Computed values

* AlBiAsO6 [P-31c]: r²SCAN R at λ = 450 nm 25 %, R at λ = 550 nm 20 %, R at λ = 633 nm 13 %, R at λ = 650 nm 12 %
* BaPtCd2 [Cmcm]: r²SCAN R at λ = 450 nm 50 %, R at λ = 550 nm 53 %, R at λ = 633 nm 56 %, R at λ = 650 nm 55 %
* Ru2BaB2 [I4/mmm]: r²SCAN R at λ = 450 nm 36 %, R at λ = 550 nm 38 %, R at λ = 633 nm 38 %, R at λ = 650 nm 38 %
* Sn2Ga2Ba [I4/mmm]: r²SCAN R at λ = 450 nm 66 %, R at λ = 550 nm 61 %, R at λ = 633 nm 54 %, R at λ = 650 nm 54 %